{"formula": "Si (silicon)", "case": "complex formed by substitutional antimony and carbon at an interstitial site, Cs-symmetric defect, net charge +1", "xc": "DFT (r2SCAN)", "mean distance from C to 2 Si neighbours (for the defect's C, 64-site cell, one k-point) [Å]": 1.751, "net spin moment [μB]": 0}
{"formula": "zinc-blende SiGe", "case": "carbon at an interstitial site, ordered alloy, charge state -1, Cs symmetry", "xc": "PBEsol at r2SCAN's lattice", "mean distance from C to 2 Si neighbours (for the defect's C, 64-site cell, one k-point) [Å]": 1.783}
{"formula": "alpha-quartz SiO2", "sg": "P3221", "case": "C on O's site next to Ge on Si's site, charge -2, C1 symmetry", "xc": "RPBE at r2SCAN's lattice", "mean distance from C to 2 Si neighbours (for the defect's C) [Å]": 1.774}